{"formula": "BiSb5S2Te7", "sg": "P1", "case": "Sn substituting for Sb (site 2 of 5), 1 in 10", "xc": "rVV10", "substitution energy [eV]": -0.18}
{"formula": "tetragonal HfTaAg", "sg": "P4/nmm, No. 129", "xc": "PET-OMat-S (machine-learned potential)", "lowest optical phonon at the zone centre (negative if imaginary) [cm⁻¹]": 72.06}
{"formula": "monoclinic CdGeBr4", "sg": "C2/m, No. 12", "xc": "N12", "remark": "doubtful", "hole mass (harmonic mean over directions) [m_e]": 1.399}
{"formula": "LaAl3Si", "sg": "I4mm", "xc": "AM05", "density of states within about 0.4 eV of the Fermi level [states/eV per atom]": 0.462}
{"formula": "monoclinic As2Te3", "case": "point defect Zr_Te (site 1 of 3), sublattice concentration 1/18", "xc": "r2SCAN+rVV10", "remark": "doubtful", "substitution energy [eV]": -0.21}
{"formula": "hexagonal Co3Pd(0001) slab", "sg": "P6_3/mmc, No. 194", "case": "8.2 Å slab", "xc": "HISS", "remark": "doubtful", "spin polarisation near the Fermi level [%]": 0.44}
{"formula": "trigonal TiNbNi2Zn2", "sg": "P-3m1, No. 164", "xc": "N12", "density of states within about 0.2 eV of the Fermi level [states/eV per atom]": 0.491}
{"formula": "trigonal PoBiBr", "sg": "P3m1, No. 156", "xc": "rVV10", "remark": "without LO-TO splitting", "highest zone-center phonon [cm-1]": 133}
{"formula": "orthorhombic ordered MoAs0.5P0.5", "sg": "Pmc2_1, No. 26", "xc": "HSE", "volume [Å³/atom]": 15.0}
{"formula": "SrPtAs", "sg": "I41md", "case": "(100) surface, 12.8 Å film", "xc": "HSE", "remark": "doubtful: it includes the strain energy of another functional's geometry", "surface energy [J/m2]": 0.94}
{"formula": "hexagonal PtSn", "xc": "r2SCAN+D3(BJ)-ATM", "density of states within about 0.4 eV of the Fermi level [states/eV per atom]": 0.329}
{"formula": "monoclinic PbHfO3(010) slab", "sg": "P2_1/m, No. 11", "case": "5.1 Å slab", "xc": "TASK", "ionization potential [eV]": 5.59}
{"formula": "trigonal CsMnVCl6", "sg": "P312, No. 149", "xc": "HSE", "magnetic moment [μB/atom]": 0.78}
{"formula": "alpha-ThSi2-type LaGe2", "sg": "I4_1/amd, No. 141", "case": "point defect As_Ge, sublattice concentration 1/20", "xc": "DFT-LDA", "density of states within about 0.4 eV of the Fermi level [states/eV per atom]": 0.412}
{"formula": "GdCu", "sg": "Pm-3m", "xc": "HSE", "magnetic moment [μB/atom]": 3.64}
{"formula": "trigonal SrRuTeO6", "sg": "P312, No. 149", "case": "neutral point defect Te_i, simulation box of 27 atoms", "xc": "GGA-PBEsol", "net spin moment of the cell [μB]": 2, "largest spin moment on one atom [μB]": 1.037}
{"formula": "Ba4SnSi3Ge4", "sg": "P1", "xc": "r²SCAN", "formation energy [eV/atom]": -0.52}
{"formula": "triclinic In2SiO5", "sg": "P-1, No. 2", "case": "neutral point defect V_O (site 9 of 10), simulation box of 32 atoms", "xc": "HSE", "calculated widest gap near the Fermi level [eV]": 3.267, "calculated gap between filled and empty levels [eV]": 3.267}
{"formula": "orthorhombic Sc2In3AlN6", "sg": "Pmm2, No. 25", "case": "neutral point defect Sc_In (site 3 of 3), relative to the pure elements, supercell of 48 atoms", "xc": "MACE-MPA-0 (machine-learned potential)", "formation energy [eV]": -4.58}
{"formula": "tetragonal ErPd2Si2", "sg": "I4/mmm, No. 139", "xc": "HISS", "density of states within about 0.4 eV of the Fermi level [states/eV per atom]": 0.363, "spin polarisation near the Fermi level [%]": -2.82, "largest spin moment on one atom [μB]": 3.023, "measured": "ordered moment 8.8 μB (for Er)"}
{"formula": "CaScZnGa", "sg": "F-43m", "case": "(110) surface, 12.2 Å film", "xc": "GGA-PBEsol", "calculated band gap [eV]": 0.00}
{"formula": "Rh3NiGa2", "sg": "P-3m1", "xc": "MACE-MPA-0 (machine-learned potential)", "remark": "without LO-TO splitting", "highest zone-center phonon [cm-1]": 206}
{"formula": "monoclinic Cu2HgSnSe3S", "sg": "Cm, No. 8", "xc": "r²SCAN", "density [g/cm³]": 6.232, "mean distance to the nearest neighbour [Å]": 2.400, "lattice constant a [Å]": 8.187, "lattice constant b [Å]": 8.204, "lattice constant c [Å]": 6.979, "β of the conventional cell [°]": 125.6}
{"formula": "cubic MgYPdAu(110) slab", "sg": "F-43m, No. 216", "case": "11.9 Å slab", "xc": "HSE", "calculated band gap [eV]": 0.00}